Computed values

zinc-blende indium arsenide in F-43m, no. 216, gold in an interstitial position by r2SCAN+rVV10 with HSE06 band edges + a hydrogenic model with r2SCAN's band mass (remark: a lower state may be missing; spin-orbit coupling matters here, and is left out; less sure for a partly filled d or f shell; this method missed its lab check) -> transition level above valence band (+1/0) 0.42 eV, transition level below conduction band (+1/0) 0.00 eV
single Al adatom at an Ge-substituted A-type step of Al(111), with every second edge atom replaced by Ge by transition-state theory on PBEsol with r2SCAN+rVV10's prefactor (remark: the same calculation in r2SCAN+rVV10 missed its lab check on barriers; the adatom is metastable, as it's lower once it enters or rearranges the surface; the added element's arrangement is assumed) -> rate per path of hopping along the step's foot (25 °C) 2e+06 s⁻¹, rate per path of hopping along the step's foot (100 °C) 4e+07 s⁻¹, rate per path of hopping along the step's foot (250 °C) 1.2e+09 s⁻¹, rate per path of hopping along the step's foot (400 °C) 8.1e+09 s⁻¹
amorphous In-Ga oxide (In:Ga = 1:1), O atom (bonded to 1 In and 2 Ga; 3.98 Å from the defect) at interstitial H (charge -1; as a hydroxyl; nearest metals In at 2.4 Å, In at 2.5 Å, Ga at 2.8 Å, In at 2.9 Å and In at 3.0 Å) by LAK on r2SCAN geometries (remark: such values missed their lab check; a learned potential made the glass; it may ionize in a larger cell; metals trap two of the electrons, and in HSE06 such forms are almost never as stable as charge +1; includes a lasting rearrangement of the glass) -> quadrupole coupling C_Q of ¹⁷O 6.17 MHz
amorphous SiOCN with 11% H (modelled as Si40O40N18C10H14), one Ar atom by transition-state theory on PBE0-D3(BJ) on r2SCAN+rVV10 geometries (remark: not checked against measurements; the glass is a bond-switching model; may hold only below about 10^5 Pa; uncertain by an order of magnitude or more; a real film may be far more permeable) -> log10 of the permeability in mol/(m s Pa) (dilute gas, 25 °C, median over 5 cells) -31.4
sphalerite zinc selenide, substitutional chlorine on the selenium site, at the chemical-potential limit giving the lowest formation energy, Δμ(Cl) = -2.07 eV, Δμ(Se) = -1.7 eV (elemental references) by r2SCAN with HSE06 band edges (remark: not checked against measurements) -> formation energy with Fermi level at valence band top (charge +1) -0.96 eV, formation energy with Fermi level at valence band top (charge -1) 4.30 eV, formation energy with Fermi level in mid gap 0.25 eV
Al7BN8 in Cm, Ta on B's site, an ordered alloy by DFT (r2SCAN) -> Bader charge of the Ta atom (defect charge +2) 2.58 e, Bader charge of the Ta atom (defect charge +1) 2.23 e, Bader charge of the Ta atom (defect charge 0) 1.83 e, Bader charge of the Ta atom (defect charge -1) 1.39 e
low quartz (silica), complex formed by a vacancy on the oxygen sublattice and substitutional boron on the silicon site, charge 0, C1 symmetry, local vibrational mode: the 2nd highest of 4 by PBEsol at r2SCAN's lattice (remark: its lab check passed, but had no case like this) -> harmonic wavenumber 1325 cm-1
Pca2_1 HfO2 (110) slab in vacuum (8 cation layers), bulk P along [001], H2O surface density of 4 per 36 Å² on each of the two faces by r2SCAN+rVV10 (remark: not checked against measurements) -> effective coordination number in cation layer 1 (counted from the surface, mean of both faces) 6.8, effective coordination number in cation layer 2 (counted from the surface, mean of both faces) 6.6, effective coordination number in cation layer 3 (counted from the surface, mean of both faces) 6.8, effective coordination number in cation layer 4 (counted from the surface, mean of both faces) 6.8
a-Ta2O5, reaction Ta-O + HF → Ta-F + H-O of one molecule with one Ta-O bond, bond selected as typical, Ta–O distance 2.07 Å, first shell of 6 O for the attacked Ta and 3 Ta for the leaving O, Ta–O–Ta angles involving the bond 106°, 106° by PBE0-D3(BJ) on r2SCAN+rVV10 geometries (remark: a learned potential made the glass; the attacked bond doesn't fully break) -> theoretical gap of the cell at Γ (in the product) 5.41 eV
amorphous indium gallium zinc oxide with an atomic ratio of In:Ga:Zn = 2:1:2, O atom (bonded to 1 In, 2 Ga and 1 Zn; to 1 In and 2 Ga without the defect; 2.48 Å from the defect) at interstitial H (charge -1; as H on metal; nearest metals Ga at 1.6 Å, Ga at 2.1 Å, Zn at 2.9 Å, Ga at 3.2 Å and Ga at 3.2 Å) by DFT (r2SCAN) (remark: not checked against measurements; a learned potential made the glass; usually not the lowest form at this charge; without the cell's charged background, about 0.2 eV higher per unit of positive charge; with the core hole its sign may differ) -> initial-state O 1s binding-energy shift (relative to its element's mean in the defect-free film) 0.31 eV, initial-state O 1s binding-energy shift (relative to the same atom without the defect) 0.02 eV
shorted parallel-plate capacitor made of (0001)-oriented WZ Ga0.67Sc0.33N and (111)-oriented, niobium-terminated NbN electrodes, interface with P oriented into the electrode, 8 cation planes in the film, ordered zigzag chains of minority cations, film's in-plane lattice imposed on NaCl-type NbN, abrupt monodomain model by r2SCAN+rVV10 (remark: not checked against measurements; the electrode is strained by up to 6.2%) -> areal density of contacts from the film's N to the electrode's Nb 3.5 per nm², shortest length of contacts from the film's N to the electrode's Nb 2.31 Å, mean length of contacts from the film's N to the electrode's Nb 2.31 Å, areal density of contacts from the film's Ga to the electrode's Nb 21.1 per nm², shortest length of contacts from the film's Ga to the electrode's Nb 2.81 Å, mean length of contacts from the film's Ga to the electrode's Nb 2.88 Å
gaseous SBr, name: sulfur monobromide by ωB97X-D3(BJ) -> Hirshfeld charge on the S atom -0.03 e, Hirshfeld charge on the Br atom 0.03 e, Hirshfeld spin population on the S atom 0.81, Hirshfeld spin population on the Br atom 0.19
4H-SiC in P63mc, Ru on Si's site, in its lowest form at each charge by hybrid DFT (HSE06) (remark: not checked against measurements) -> relaxation volume (charge +1, Fermi level at the valence band top) 4.3 Å³, relaxation volume (charge +1, Fermi level at the conduction band bottom) 4.7 Å³, slope of the formation energy with tensile biaxial strain in the (001) plane (charge +1, Fermi level at the valence band top) -147 meV/%, slope of the formation energy with tensile strain under uniaxial stress along [100] (charge +1, Fermi level at the valence band top, minimum over orientations) -62 meV/%, slope of the formation energy with tensile strain under uniaxial stress along [100] (charge +1, Fermi level at the valence band top, maximum over orientations) -49 meV/%
NiSi(010) (clean surface, Pnma indexing, b = shortest axis), Br atom (bonded to Si of the surface; one of 2 alike) of reacted Br2 (split into 2 × Br (on Si)), surface coverage 0.89 nm⁻² by PBEsol ΔSCF on r2SCAN+rVV10 geometries (remark: its lab check passed, but had no case like this; the thin slab distorts; the surface is metastable, as it has a lower form; other products may be lower) -> core-level Br 3d5/2 binding energy (from the Fermi level, calibrated to one measured line) 68.82 eV
amorphous indium gallium zinc oxide with an atomic ratio of In:Ga:Zn = 1:1:4, O atom (bonded to 1 In, 1 Ga and 2 Zn; 2.90 Å from the defect) at interstitial H (charge +1; as a hydroxyl; nearest metals Zn at 2.3 Å, Ga at 2.5 Å, Zn at 2.5 Å, In at 2.6 Å and Zn at 2.9 Å) by HSE06 on r2SCAN geometries (remark: such values missed their lab check; a learned potential made the glass; includes a lasting rearrangement of the glass) -> quadrupole coupling C_Q of ¹⁷O -3.26 MHz
Σ77 (8-23)[11-2] symmetric tilt grain boundary in fcc Rh by DFT (r2SCAN) (remark: a lower structure may exist; may depend on the cell's size) -> radius of the largest interstitial hole, to the nearest nucleus 2.27 Å